DFT results

amorphous HfO2 with 6.7 OH per nm², full inhibitor layer of (dimethylamino)dimethyl(3,3,3-trifluoropropyl)silane (bound by SiMe2(C2H4CF3)(NMe2) + H* → SiC5H10F3* + C2H7N), 1.19 nm² cell, 1.7 molecules per nm² by r2SCAN+rVV10 (remark: one patch of a glass that a learned potential made) => diameter of the largest hole left once the weakest-bound molecule is removed 7.3 Å, fractional coverage based on van der Waals radii 0.74, D_max of the openings in the layer 3.4 Å, mean top-atom height of the adsorbed molecules above the surface 3.6 Å
TiN (100), bare, full inhibitor layer of tris(dimethylamino)(methyl)silane (bound by SiMe(NMe2)3 → SiC7H20N3* + ½ H2), 1.78 nm² slab cell, inhibitor loading 1.1 molecules/nm² by r2SCAN+rVV10 (remark: its electronic state is in doubt; this layer may not form) => diameter of the largest hole left once the weakest-bound molecule is removed 9.6 Å, fractional coverage based on van der Waals radii 0.67, D_max of the openings in the layer 4.4 Å, mean top-atom height of the adsorbed molecules above the surface 5.5 Å